Ba5SrMg2Si4O16 (C2) | NEVPT2 | E(³T_2) of Ni²⁺ 0.80 eV | position of the ³A_2(³F) → ³T_1(³F) band of Ni²⁺ 1.42 eV | ligand-field excitation energy to the ³T_1(P) state of nickel(II) 3.10 eV
Ca9Ge2S8 (P21/m) | r²SCAN | volume 23 Å^3/atom